single Mo-for-S substitution in a freestanding 2H-MoS<sub>2</sub> monolayer strained in plane to ε<sub>xx</sub> = ε<sub>yy</sub> = −2% by rev-vdW-DF2 => most stable charge state for E<sub>F</sub> at midgap 0.00 e
free-standing 2H-phase WSe<sub>2</sub> monolayer with one Se atom replaced by SH by dielectric-dependent range-separated hybrid r²SCAN => most stable charge state for E<sub>F</sub> at midgap 1 e, largest stable q (signed) 1 e, q<sub>min</sub> (stable charge states) -1 e